Compound; Space group; Case; Theory; Remark; Result
Ga3TeSe2; Cm; (001) in-plane biaxial strain of -0.5%; r²SCAN+D3(BJ); -; lowest optical phonon frequency at Γ (imaginary shown as negative) 50.08 cm^-1
CdCuLu; P6_3/mmc; -; optB88-vdW; -; mean density of states in a window of roughly ±0.2 eV centred on EF 0.649 states/eV per atom
RuPt4; I4/m; -; LDA; -; cell volume per atom 14.3 Å³/atom
Si3CO8; C2; -; PBEsol; -; "mean interatomic distance between silicon and its 4 nearest neighbouring atoms 1.628 Å; mean interatomic distance between carbon and its 4 nearest neighbouring atoms 1.391 Å"
Mg3Y2Mn; P4/mmm; -; r2SCAN; doubtful: it relaxed to a cell whose proportions differ from the given one's by over 8%; "C13 41.43 GPa; C33 58.95 GPa; C44 45.40 GPa; largest atomic spin magnetic moment 4.431 μB; polycrystalline Poisson's ratio ν (Hill average) 0.265; longitudinal sound speed in the polycrystalline material 4.767 km/s"
Cu2SiSTeSe; P2_1; -; r2SCAN; doubtful: two programs disagree under PBEsol; effective mass of electrons 0.54 m₀
ordered Zn2AsI0.5Br0.5; I-4; -; r2SCAN; -; "length of lattice vector a 5.930 Å; cell parameter along the c axis 11.89 Å; density 4.908 g/cm³; mean nearest-neighbour distance 2.477 Å; shortest I–X distance (X in the first shell) 2.843 Å; largest I–ligand distance in the first coordination shell 2.843 Å"
Cs2SiCl5Br; I4mm; -; SCAN; -; computed energy band gap 3.32 eV